Computed values

Task: estimate the r²SCAN+D4+SOC result for ordered In₀.₇₅Al₀.₂₅As (P4̄m2, No. 115).
Answer: formation energy per atom -0.42 eV/atom

Task: estimate the HSE06 result for As₄MoTaW₂ (Amm2, No. 38).
Answer: formation energy per atom -0.22 eV/atom

Q: What does PBEsol give for BaCdGa (P6₃/mmc, No. 194)?
A: The elastic stiffness constant C33 is 27.62 GPa, the elastic stiffness constant C44 is 18.96 GPa, the Poisson's ratio (Voigt–Reuss–Hill average) is 0.268, the isotropic aggregate VP is 3.005 km s⁻¹, the vt (polycrystal) is 1.691 km s⁻¹ and the Debye temperature (elastic) is 182.2 K.

Task: estimate the PBEsol result for ordered MgSe₀.₂₅Te₀.₇₅ (R3m, No. 160) ((0001) biaxial strain, ε = -1.6%).
Answer: strain energy per atom 3.325 meV/atom and average of the two in-plane principal stresses (tension taken as positive) -1.072 GPa